NaLaNiWO6 (P21/m) was studied in HSE06, where its calculated band gap equals 4.51 eV. Within GW (G0W0@r2SCAN), orthorhombic perovskite GaLaO3 is found to have a calculated band gap of 5.86 eV. Experimentally, it has a band gap of 4.4 eV (orthorhombic perovskite). Within GW (G0W0@r2SCAN), tetragonal perovskite BaO3Ti is found to have a calculated band gap of 3.51 eV. Measurements on BaO3Ti (P4mm) find a band gap of 3.3 eV (tetragonal). monoclinic C8H16O5Sn (C2/c) was studied in HSE06, where its calculated band gap equals 4.76 eV. monoclinic C13H10FNO (P2_1) was studied in HSE06, where its calculated band gap equals 3.60 eV. cubic GePtSr (P2_13) was studied in HSE06, where its calculated band gap equals 0.00 eV. Within HSE06, Zr2NS (P63/mmc) is found to have a calculated band gap of 0.00 eV. Within HSE06, SrAl4Sb2O12 (I4/m) is found to have a calculated band gap of 5.30 eV. Within r2SCAN, orthorhombic AuCaLa2 (Cmcm) is found to have a calculated band gap of 0.00 eV. Ag3CrCl8 (C222) was studied in HSE06, where its calculated band gap equals 0.00 eV. Within HSE06, TlPbSbBr6 (P-31c) is found to have a calculated band gap of 2.70 eV. Within r2SCAN+rVV10, PtSc7Br12 (R-3) is found to have a calculated band gap of 0.34 eV. trigonal CoCu2GaO4 (P-3m1) was studied in HSE06, where its calculated band gap equals 2.55 eV. Within HSE06, monoclinic AsAuRb2S4 (P2_1/m) is found to have a calculated band gap of 1.92 eV. Within r2SCAN, Sc2TiNi9 (P4/mmm) is found to have a calculated band gap of 0.00 eV. CaPtZn2 (Pnma) was studied in r2SCAN, where its calculated band gap equals 0.00 eV. Ca2SnGeN4 (Pmn21) was studied in r2SCAN, where its calculated band gap equals 1.29 eV. Within r2SCAN+rVV10, tetragonal Br7CsHg2K2 (I4/mmm) is found to have a calculated band gap of 0.40 eV. Within HSE06, KPbMnCl6 (C2/c) is found to have a calculated band gap of 1.68 eV. Within r2SCAN+U, orthorhombic NiO6PbSe2 (Cmc2_1) is found to have a calculated band gap of 3.84 eV. triclinic C26H32Cl2N4NiO2 (P-1) was studied in HSE06, where its calculated band gap equals 3.97 eV. Within HSE06, KNp3O9 (Pm) is found to have a calculated band gap of 1.93 eV. Within HSE06, orthorhombic Ni5PdPt6 (Immm) is found to have a calculated band gap of 0.00 eV. Within r2SCAN, Eu3Pd4As4 (Pmmm) is found to have a calculated band gap of 0.00 eV. Within HSE06, LiPtBr4 (P21/c) is found to have a calculated band gap of 1.65 eV. Within HSE06, triclinic BrCl6RuTl (P1) is found to have a calculated band gap of 1.64 eV. rhombohedral Au2CuPt (R3m) was studied in r2SCAN, where its calculated band gap equals 0.00 eV. triclinic CrIn2MnO6 (P1) was studied in HSE06, where its calculated band gap equals 2.57 eV. monoclinic Hg2O7PV (Cm) was studied in r2SCAN, where its calculated band gap equals 2.30 eV. monoclinic P6Sr3Th2Zr (C2/m) was studied in HSE06, where its calculated band gap equals 0.50 eV. Ga(SO4)(OH) (C2/c) was studied in HSE06, where its calculated band gap equals 6.25 eV. Within HSE06, trigonal CaCl6KRh (P-31c) is found to have a calculated band gap of 3.69 eV.